Computed values

When the reaction Mn(iPr-amd)2 → Mn(iPr-amd)* + iPr-amd* (Mn(iPr-amd)2 = bis(N,N'-diisopropylacetamidinato)manganese) on bare Cu(111) slab (1.48 nm² supercell, gas pressure 10 Pa) is calculated with transition-state theory on r²SCAN+rVV10 (remark: this method missed its lab check on sticking probabilities; from a constrained structure, not a true saddle; with estimated vibrations), the log10 of the reverse rate constant in s⁻¹ (250 °C) is 9.7.